Simulation summary

orthorhombic tungsten phosphide, under biaxial strain of -2% in the (010) plane by DFT-HSE06 (remark: without LO-TO splitting) → highest optical phonon frequency at Γ 461 cm⁻¹
Ag2SiSe2Te (Cmc2_1, #36) by DFT-HSE06 → computed band gap 1.6 eV
CaSnCl4 (C2/m, #12) by r2SCAN+rVV10 (remark: without LO-TO splitting) → highest optical phonon frequency at Γ 248 cm⁻¹
Au2CdI4 (I-42m, #121), cell parameters taken from Ag2CdI4 by BEEF-vdW → computed Eg^dir 0.941 eV
LaYPd4Al2 (P-6m2, #187) by DFT-r2SCAN → computed band gap 0.0 eV
La6BiPSe4 (C2/m, #12) by WC (remark: doubtful: it includes the strain energy of another functional's geometry) → ΔHf -1.8 eV per atom
Al6P4AsSb (P3m1, #156) by PET-OMAD-S (machine-learned potential) → ΔHf -0.4 eV per atom
Hf2ZrVN2 (Pm, #6) by DFT-r2SCAN → density 10.23 g/cc, mean nearest-neighbour distance 2.135 Å, unit-cell edge length a 5.117 Å, b-axis lattice constant 3.151 Å, c lattice constant 5.322 Å, β (conventional cell) 94.25 °
zinc blende strontium oxide by vdW-DF2 → computed band gap 2.2 eV; vs observed: SrO (Fm-3m): band gap 5.77 eV
MoNiCu2 (P4mm, #99) by DFT (LDA) (remark: doubtful: the average over energy may be far from the value at the Fermi level itself, and can even change the other way) → DOS within ~0.2 eV of EF 0.648 states/eV per atom
NbNi (P2_1/m, #11) by DFT-r2SCAN → bulk modulus B 203 GPa
tantalum phosphide (TaP) (I4_1md, #109), uniaxial strain ε = -2.4% along [110] by PET-MAD-S 1.6+D3(BJ) (machine-learned potential) → total energy per atom referenced to zero strain 9.662 meV per atom, uniaxial tensile stress (negative in compression) -8.727 GPa